Calculated properties

When Mn₂AlSi in I4/mmm, no. 139 is calculated with r²SCAN, the vib. free energy (50 K) is 46 meV/atom, the vib. free energy (100 K) is 44 meV/atom, the vib. free energy (200 K) is 33 meV/atom, the vib. free energy (298 K) is 13 meV/atom, the vib. free energy (600 K) is -89 meV/atom and the vib. free energy (1000 K) is -283 meV/atom.
We ran r²SCAN on Ga₃AlP₄ in I4̄2m, no. 121 and found that its vib. free energy (50 K) is 49 meV/atom, its vib. free energy (100 K) is 47 meV/atom, its vib. free energy (200 K) is 35 meV/atom, its vib. free energy (298 K) is 14 meV/atom, its vib. free energy (600 K) is -89 meV/atom and its vib. free energy (1000 K) is -283 meV/atom.
We ran r2SCAN+rVV10 on AgSb₂F₁₂ in P1̄, no. 2 and found that its vib. free energy (50 K) is 55 meV/atom, its vib. free energy (100 K) is 52 meV/atom, its vib. free energy (200 K) is 37 meV/atom, its vib. free energy (298 K) is 14 meV/atom, its vib. free energy (600 K) is -93 meV/atom and its vib. free energy (1000 K) is -293 meV/atom.
We ran r²SCAN on CsCl-type HfRu and found that its vib. free energy (50 K) is 29 meV/atom, its vib. free energy (100 K) is 26 meV/atom, its vib. free energy (200 K) is 7 meV/atom, its vib. free energy (298 K) is -22 meV/atom, its vib. free energy (600 K) is -156 meV/atom and its vib. free energy (1000 K) is -393 meV/atom.
When Gd(SeO3)Cl in Pnma is calculated with r²SCAN, the vib. free energy (50 K) is 55 meV/atom, the vib. free energy (100 K) is 51 meV/atom, the vib. free energy (200 K) is 35 meV/atom, the vib. free energy (298 K) is 11 meV/atom, the vib. free energy (600 K) is -102 meV/atom and the vib. free energy (1000 K) is -307 meV/atom.
When CsMnF₄·2H₂O in C2/c, no. 15 is calculated with r2SCAN+U, the vib. free energy (50 K) is 139 meV/atom, the vib. free energy (100 K) is 136 meV/atom, the vib. free energy (200 K) is 124 meV/atom, the vib. free energy (298 K) is 106 meV/atom, the vib. free energy (600 K) is 18 meV/atom and the vib. free energy (1000 K) is -145 meV/atom.
We ran r2SCAN+rVV10 on vacancy-ordered double perovskite Cs₂PtBr₆ and found that its vib. free energy (50 K) is 18 meV/atom, its vib. free energy (100 K) is 9 meV/atom, its vib. free energy (200 K) is -22 meV/atom, its vib. free energy (298 K) is -65 meV/atom, its vib. free energy (600 K) is -241 meV/atom and its vib. free energy (1000 K) is -534 meV/atom.
We ran r2SCAN+U on CuFeV₂O₇ in C2, no. 5 and found that its vib. free energy (50 K) is 68 meV/atom, its vib. free energy (100 K) is 66 meV/atom, its vib. free energy (200 K) is 55 meV/atom, its vib. free energy (298 K) is 37 meV/atom, its vib. free energy (600 K) is -55 meV/atom and its vib. free energy (1000 K) is -232 meV/atom.
When MgFeIrO₆ in P3̄1c, no. 163 is calculated with r2SCAN+U, the vib. free energy (50 K) is 71 meV/atom, the vib. free energy (100 K) is 70 meV/atom, the vib. free energy (200 K) is 62 meV/atom, the vib. free energy (298 K) is 49 meV/atom, the vib. free energy (600 K) is -30 meV/atom and the vib. free energy (1000 K) is -188 meV/atom.
We ran r²SCAN on ZnGeTeO₆ in P312, no. 149 and found that its vib. free energy (50 K) is 76 meV/atom, its vib. free energy (100 K) is 75 meV/atom, its vib. free energy (200 K) is 67 meV/atom, its vib. free energy (298 K) is 53 meV/atom, its vib. free energy (600 K) is -24 meV/atom and its vib. free energy (1000 K) is -180 meV/atom.
When Sc₂VO₄(AsO₄) in I4̄m2, no. 119 is calculated with r²SCAN, the vib. free energy (50 K) is 76 meV/atom, the vib. free energy (100 K) is 74 meV/atom, the vib. free energy (200 K) is 67 meV/atom, the vib. free energy (298 K) is 52 meV/atom, the vib. free energy (600 K) is -28 meV/atom and the vib. free energy (1000 K) is -188 meV/atom.
When orthorhombic GdTiO₃ is calculated with r2SCAN+U, the vib. free energy (50 K) is 60 meV/atom, the vib. free energy (100 K) is 59 meV/atom, the vib. free energy (200 K) is 49 meV/atom, the vib. free energy (298 K) is 32 meV/atom, the vib. free energy (600 K) is -58 meV/atom and the vib. free energy (1000 K) is -233 meV/atom.
When Ba3V2S7 in P63 is calculated with r2SCAN+rVV10, the vib. free energy (50 K) is 35 meV/atom, the vib. free energy (100 K) is 31 meV/atom, the vib. free energy (200 K) is 11 meV/atom, the vib. free energy (298 K) is -18 meV/atom, the vib. free energy (600 K) is -151 meV/atom and the vib. free energy (1000 K) is -386 meV/atom.
We ran r2SCAN+rVV10 on BaMgSnSb2 in Cmc21 and found that its vib. free energy (50 K) is 19 meV/atom, its vib. free energy (100 K) is 11 meV/atom, its vib. free energy (200 K) is -18 meV/atom, its vib. free energy (298 K) is -59 meV/atom, its vib. free energy (600 K) is -229 meV/atom and its vib. free energy (1000 K) is -514 meV/atom.
When Cu11V6O26 in P-1 is calculated with r²SCAN, the vib. free energy (50 K) is 68 meV/atom, the vib. free energy (100 K) is 67 meV/atom, the vib. free energy (200 K) is 57 meV/atom, the vib. free energy (298 K) is 40 meV/atom, the vib. free energy (600 K) is -47 meV/atom and the vib. free energy (1000 K) is -218 meV/atom.
When MgGaAlTe₄ in I4̄, no. 82 is calculated with r2SCAN+rVV10, the vib. free energy (50 K) is 27 meV/atom, the vib. free energy (100 K) is 21 meV/atom, the vib. free energy (200 K) is -3 meV/atom, the vib. free energy (298 K) is -38 meV/atom, the vib. free energy (600 K) is -189 meV/atom and the vib. free energy (1000 K) is -449 meV/atom.
When TcCl₄ in Pbca, no. 61 is calculated with r2SCAN+rVV10, the vib. free energy (50 K) is 36 meV/atom, the vib. free energy (100 K) is 32 meV/atom, the vib. free energy (200 K) is 13 meV/atom, the vib. free energy (298 K) is -16 meV/atom, the vib. free energy (600 K) is -146 meV/atom and the vib. free energy (1000 K) is -378 meV/atom.
When Nb₄Ni₄Si₇ in I4/mmm, no. 139 is calculated with r²SCAN, the vib. free energy (50 K) is 48 meV/atom, the vib. free energy (100 K) is 46 meV/atom, the vib. free energy (200 K) is 35 meV/atom, the vib. free energy (298 K) is 16 meV/atom, the vib. free energy (600 K) is -85 meV/atom and the vib. free energy (1000 K) is -277 meV/atom.
We ran r²SCAN on KNd₂NbO₆ in C2/m, no. 12 and found that its vib. free energy (50 K) is 58 meV/atom, its vib. free energy (100 K) is 56 meV/atom, its vib. free energy (200 K) is 45 meV/atom, its vib. free energy (298 K) is 26 meV/atom, its vib. free energy (600 K) is -70 meV/atom and its vib. free energy (1000 K) is -254 meV/atom.
When Ba₂Mn(BO₃)₂ in R3̄m, no. 166 is calculated with r2SCAN+U, the vib. free energy (50 K) is 81 meV/atom, the vib. free energy (100 K) is 79 meV/atom, the vib. free energy (200 K) is 67 meV/atom, the vib. free energy (298 K) is 49 meV/atom, the vib. free energy (600 K) is -42 meV/atom and the vib. free energy (1000 K) is -215 meV/atom.
We ran r2SCAN+rVV10 on Li(NH₃)I in Cmc2₁, no. 36 and found that its vib. free energy (50 K) is 180 meV/atom, its vib. free energy (100 K) is 176 meV/atom, its vib. free energy (200 K) is 161 meV/atom, its vib. free energy (298 K) is 140 meV/atom, its vib. free energy (600 K) is 47 meV/atom and its vib. free energy (1000 K) is -119 meV/atom.
When TeSeO₄ in Cc, no. 9 is calculated with r²SCAN, the vib. free energy (50 K) is 62 meV/atom, the vib. free energy (100 K) is 59 meV/atom, the vib. free energy (200 K) is 46 meV/atom, the vib. free energy (298 K) is 25 meV/atom, the vib. free energy (600 K) is -76 meV/atom and the vib. free energy (1000 K) is -265 meV/atom.
When CaMoSbO₆ in C2/c, no. 15 is calculated with r2SCAN+U, the vib. free energy (50 K) is 69 meV/atom, the vib. free energy (100 K) is 67 meV/atom, the vib. free energy (200 K) is 58 meV/atom, the vib. free energy (298 K) is 42 meV/atom, the vib. free energy (600 K) is -43 meV/atom and the vib. free energy (1000 K) is -210 meV/atom.
When RuSi4P4 in P1 is calculated with r²SCAN, the vib. free energy (50 K) is 61 meV/atom, the vib. free energy (100 K) is 60 meV/atom, the vib. free energy (200 K) is 53 meV/atom, the vib. free energy (298 K) is 38 meV/atom, the vib. free energy (600 K) is -46 meV/atom and the vib. free energy (1000 K) is -214 meV/atom.
We ran r2SCAN+U on PbNiF₆ in R3̄, no. 148 and found that its vib. free energy (50 K) is 49 meV/atom, its vib. free energy (100 K) is 46 meV/atom, its vib. free energy (200 K) is 32 meV/atom, its vib. free energy (298 K) is 10 meV/atom, its vib. free energy (600 K) is -98 meV/atom and its vib. free energy (1000 K) is -300 meV/atom.
When NaBO₂ in R3̄c, no. 167 is calculated with r²SCAN, the vib. free energy (50 K) is 98 meV/atom, the vib. free energy (100 K) is 96 meV/atom, the vib. free energy (200 K) is 87 meV/atom, the vib. free energy (298 K) is 72 meV/atom, the vib. free energy (600 K) is -7 meV/atom and the vib. free energy (1000 K) is -160 meV/atom.
We ran r2SCAN+rVV10 on CsBiSiS4 in P21/c and found that its vib. free energy (50 K) is 37 meV/atom, its vib. free energy (100 K) is 32 meV/atom, its vib. free energy (200 K) is 10 meV/atom, its vib. free energy (298 K) is -21 meV/atom, its vib. free energy (600 K) is -159 meV/atom and its vib. free energy (1000 K) is -399 meV/atom.
We ran r²SCAN on Cu₂Ge(PO₄)₂(OH)₂·4H₂O in P2₁/c, no. 14 and found that its vib. free energy (50 K) is 164 meV/atom, its vib. free energy (100 K) is 163 meV/atom, its vib. free energy (200 K) is 156 meV/atom, its vib. free energy (298 K) is 145 meV/atom, its vib. free energy (600 K) is 83 meV/atom and its vib. free energy (1000 K) is -44 meV/atom.
We ran r²SCAN on BeAl2O4 in Pnma and found that its vib. free energy (50 K) is 100 meV/atom, its vib. free energy (100 K) is 100 meV/atom, its vib. free energy (200 K) is 98 meV/atom, its vib. free energy (298 K) is 91 meV/atom, its vib. free energy (600 K) is 40 meV/atom and its vib. free energy (1000 K) is -78 meV/atom.
When half-Heusler ScPdSb in F-43m is calculated with r²SCAN, the vib. free energy (50 K) is 29 meV/atom, the vib. free energy (100 K) is 25 meV/atom, the vib. free energy (200 K) is 6 meV/atom, the vib. free energy (298 K) is -24 meV/atom, the vib. free energy (600 K) is -160 meV/atom and the vib. free energy (1000 K) is -400 meV/atom.
When CaSn₄Te₅ in Immm, no. 71 is calculated with r2SCAN+rVV10, the vib. free energy (50 K) is 14 meV/atom, the vib. free energy (100 K) is 5 meV/atom, the vib. free energy (200 K) is -28 meV/atom, the vib. free energy (298 K) is -73 meV/atom, the vib. free energy (600 K) is -256 meV/atom and the vib. free energy (1000 K) is -560 meV/atom.
When Mg₃Ni₃MnO₈ in R3̄m, no. 166 is calculated with r2SCAN+U, the vib. free energy (50 K) is 71 meV/atom, the vib. free energy (100 K) is 70 meV/atom, the vib. free energy (200 K) is 65 meV/atom, the vib. free energy (298 K) is 52 meV/atom, the vib. free energy (600 K) is -21 meV/atom and the vib. free energy (1000 K) is -174 meV/atom.